Simulation summary

crystal	symmetry	system	method	remark	surface energy [J/m2]	observed
(001) cubic Ti surface	No. 225	slab thickness = 6.2 Å	WC	doubtful: it includes the strain energy of another functional's geometry	1.78	Ti (phase not stated): mean surface energy 1.7 J/m² (high temperature, printed temperature unit doubtful)
(010) monoclinic ZnSiPAs surface	No. 9	slab thickness = 3.9 Å	PET-OMat-S (machine-learned potential)	-	0.57	-
Ge4Si3C	R3m	(11-20) surface, 7.5 Å film	r2SCAN meta-GGA	-	0.85	-
LiGaO2	P41212	(001) surface, 4.8 Å film	DFT-LDA	doubtful: it includes the strain energy of another functional's geometry	1.81	-
(10$\bar{1}$0) trigonal SnPb$_2$SeTe$_2$ surface	No. 164	slab thickness = 7.7 Å	GGA-PBEsol	-	0.40	-
(110) GaP surface	-	slab thickness = 11.5 Å	r2SCAN meta-GGA	-	0.92	surface energy 1.9 J/m² (zinc-blende, (110) face)
(11$\bar{2}$0) rhombohedral PtCuAl$_4$ surface	No. 166	slab thickness = 4.1 Å	PET-OMAD-S (machine-learned potential)	-	1.43	-
(001) orthorhombic W$_2$MoSi$_6$ surface	No. 21	slab thickness = 19.8 Å	MACE-MPA-0 (machine-learned potential)	-	1.79	-
(11$\bar{2}$0) hexagonal ordered Sc$_{0.5}$Al$_{0.5}$N surface	No. 187	slab thickness = 5.2 Å	DFT-LDA	-	1.70	-
(001) layered perovskite K$_2$MnF$_4$ surface	-	slab thickness = 6.6 Å	GGA-PBEsol	-	0.23	-
(001) MgO surface	-	slab thickness = 4.2 Å	PET-OMat-S+D3(BJ) (machine-learned potential)	-	1.32	surface energy 1.2 J/m² (rock-salt, (001) face)
(001) tetragonal Nb$_5$Te$_4$ surface	No. 87	slab thickness = 7.3 Å	r2SCAN meta-GGA	doubtful: it includes the strain energy of another functional's geometry	1.02	-
(100) tetragonal Ni$_3$Fe surface	No. 139	slab thickness = 5.3 Å	GGA-PBEsol	doubtful: it includes the strain energy of another functional's geometry	3.00	-
(11$\bar{2}$0) rhombohedral GaAlAsSb surface	No. 160	slab thickness = 8.5 Å	PET-OMAD-S (machine-learned potential)	-	0.54	-
(100) monoclinic Al$_6$P$_3$As$_2$Sb surface	No. 5	slab thickness = 6.0 Å	GGA-PBE	doubtful: it includes the strain energy of another functional's geometry	0.80	-
Ti2AlN	P63/mmc	(11-20) surface, 4.5 Å film	GGA-PBE	-	2.17	-
Pt3NiAl6	P3m1	(11-20) surface, 6.2 Å film	PET-OMat-S (machine-learned potential)	-	1.37	-
(100) orthorhombic LaTe$_2$ surface	No. 28	slab thickness = 20.3 Å	GGA-PBEsol	-	0.68	-
(001) MnP-type NiSi surface	-	slab thickness = 11.2 Å	GGA-PBE	-	1.83	-
(100) orthorhombic AgCuAl$_2$ surface	No. 44	slab thickness = 8.7 Å	GGA-PBE	-	0.95	-
(101) tetragonal W$_2$B surface	No. 140	slab thickness = 5.4 Å	r2SCAN meta-GGA	-	3.53	-
(0001) hexagonal Pt$_2$Sn$_3$ surface	No. 194	slab thickness = 13.0 Å	GGA-PBEsol	-	0.88	-
Ru	Fm-3m	(311) surface, 9.2 Å film	PET-MAD-S 1.6 (machine-learned potential)	-	3.01	-
(11$\bar{2}$0) rhombohedral ordered Cs$_{0.5}$K$_{0.5}$Br surface	No. 166	slab thickness = 9.9 Å	SCAN	doubtful: it includes the strain energy of another functional's geometry	0.21	-
CoPd	P-6m2	(11-20) surface, 7.9 Å film	MACE-MPA-0 (machine-learned potential)	-	1.59	-
(100) tetragonal SiO$_2$ surface	No. 141	slab thickness = 5.3 Å	SevenNet-l3i5 (machine-learned potential)	-	1.00	SiO2 (amorphous, fused silica): mean surface energy 0.3 J/m² (approximate, solid-vapour)
(110) cubic HfCu surface	No. 221	slab thickness = 11.3 Å	PET-MAD-S 1.6 (machine-learned potential)	-	1.87	-
Cu3Al	Pmmn	(100) surface, 8.5 Å film	PET-OMat-S (machine-learned potential)	-	1.38	-
(11$\bar{2}$0) trigonal TiCuAl$_3$ surface	No. 156	slab thickness = 4.2 Å	GGA-PBE	doubtful: it includes the strain energy of another functional's geometry	1.24	-
(11$\bar{2}$0) trigonal TiCrSe$_2$ surface	No. 164	slab thickness = 3.6 Å	DFT-LDA	doubtful: it includes the strain energy of another functional's geometry	0.67	-
AuBi2	Fm-3m	(111) surface, 8.2 Å film	GGA-PBEsol	doubtful: it includes the strain energy of another functional's geometry	0.55	-
(10$\bar{1}$0) trigonal Na$_2$LiGa$_3$S$_3$Se$_3$ surface	No. 157	slab thickness = 11.1 Å	PET-OMAD-S (machine-learned potential)	doubtful: the cells may differ in a second way, such as a distortion that only some of them made, so their differences needn't come from the stated change	0.04	-